Simulation summary

At the LDA on r2SCAN+rVV10 geometries level, a short-circuited VN(111)/Ga₀.₆₇Sc₀.₃₃N(0001)/VN(111) capacitor with a wurtzite film and N-terminated electrodes (ferroelectric: 8 cation layers, single domain, ordering: zigzag minority-cation chains, electrodes: rock-salt VN strained to the ferroelectric, interfaces: abrupt) (remark: the same calculation in r2SCAN+rVV10 missed its lab check; an electrode reconstructed; includes any change in the interface's bonding) shows an n-type Schottky barrier for P away from the electrode relative to P toward it of 0.33 eV. At the PBEsol on r2SCAN geometries level, dissolved Nb in MoP (P6̄m2) (rich limits from the elemental reference phases or the onset of spontaneous vacancy formation, neglecting secondary compound phases) (remark: not checked against measurements) shows an equilibrium Ea for interstitial diffusion from the ground-state site, Mo-rich of 8.67 eV and an equilibrium Ea for interstitial diffusion from the ground-state site, P-rich of 10.19 eV.